Computed values

Task: estimate the r²SCAN+rVV10 result for the (100) surface of LiGaSe2 in Pna21.
Answer: surface energy γ 0.5 J/m2

Q: What does r²SCAN+rVV10 give for V<sub>2</sub>W<sub>8</sub>Mo<sub>2</sub>O<sub>35</sub> in P1?
A: The shear modulus is 31 GPa and the modulus of elasticity is 76 GPa.

Task: estimate the DFT (r2SCAN) result for Ba<sub>6</sub>La<sub>3</sub>Cu<sub>6</sub>Ta<sub>3</sub>O<sub>25</sub> in Cmmm.
Answer: net magnetization 0.0 μB/atom

Q: What does DFT (r2SCAN) give for MnAl in I41/amd?
A: The rms Fermi velocity is 5.61 10⁵ m/s, the plasma frequency ω<sub>p</sub> along a is 5.09 eV, the plasma frequency ω<sub>p</sub> along b is 5.09 eV and the c-axis plasma frequency is 3.52 eV.

Q: What does a learned potential, on a structure that the potential relaxed and DFT didn't give for LiSrMgRuSi in P4/nmm?
A: The volume of the MLFF-optimized structure without DFT optimization is 21.79 Å3/atom, the ΔE<sub>f</sub> with both energy and relaxation from an ML potential instead of DFT is -0.328 eV per atom and the ML-potential decomposition energy (negative if stable, structure relaxed by the potential and not by DFT) is 33 meV/atom.

Task: estimate the DFT (r2SCAN) result for V<sub>3</sub>Ni<sub>10</sub>Cu<sub>5</sub>Pb<sub>2</sub> in Pmm2.
Answer: volume 13 Å3/atom

Q: What does r²SCAN+rVV10 give for MgTaNb<sub>2</sub> in P4/nmm?
A: The shear modulus is 36 GPa and the modulus of elasticity is 97 GPa.

Task: estimate the hybrid DFT (HSE06) result for Cs2K2Ge4Ta2O15 in C2.
Answer: theoretical direct gap E<sub>g</sub>^dir 5.19 eV

Q: What does DFT (r2SCAN) give for TiMo<sub>2</sub>As<sub>2</sub>S<sub>2</sub> in P6<sub>3</sub>/mmc?
A: The net magnetization is 0.0 μB/atom.

Q: What does r²SCAN+U give for Bi<sub>17</sub>W<sub>3</sub>O<sub>34</sub> in P1?
A: The shear modulus is 28 GPa and the modulus of elasticity is 72 GPa.

Q: What does HSEsol give for AgMg26Se26I in F-43m?
A: The net magnetization is 0.0 μB/atom.

Task: estimate the r²SCAN+rVV10 result for the (001) surface of LiInZr2S6 in I41/amd.
Answer: surface energy γ 0.6 J/m2